Formula	Case	Method	Remark	Result
gaseous tris(diethylamido)gallium (Ga(NEt2)3)	N atom (bonded to 2 C and Ga; one of 3 alike), free gas-phase molecule	r²SCAN on r²SCAN+rVV10 geometries	-	ground-state Bader charge of N -1.32 e; Bader atomic charge q(N) in the core-hole final state, hole charge counted -1.19 e; CLS_max − CLS_min for N 1s over like atoms (initial state) 0.07 eV
wurtzite GaN	complex of boron replacing gallium and fluorine replacing nitrogen, charge +2, atom: N with 1 B at 1.52 Å and 3 Ga at 2.03 to 2.04 Å, 1.5 Å from the defect	r²SCAN	-	ground-state Bader charge of N -1.82 e; change in N Bader charge relative to the perfect crystal -0.21 e
an extra N atom in amorphous Ti37Al27C36	in one cell, at the highest saddle of the easiest endless path, with nearby atoms Al 1.84, Ti 2.01, Al 2.08, Ti 2.47 Å away	r²SCAN	a learned potential made the glass	Bader charge Q_B of nitrogen -2.16 e; rough estimate of the partial volume of nitrogen 5.0 Å3; maximum host-atom displacement (C atom) 0.32 Å
AlN(0001) with 0.75 ML NH2 and 0.25 ML NH3 together capping every top Al atom	surface N atom (bonded to 2 H and Al, and to Al of the adsorbate; accepting an H bond from N, donating 2 H bonds to N; 0.1 Å above the adsorbate-free surface's top heavy atom) beside intact adsorbed AlMe3, adsorbate coverage of 1.00 per nm²	r²SCAN on r²SCAN+rVV10 geometries	the slab has an unscreened polarization field	ground-state Bader charge of N -1.75 e; Bader atomic charge q(N) in the core-hole final state, hole charge counted -1.51 e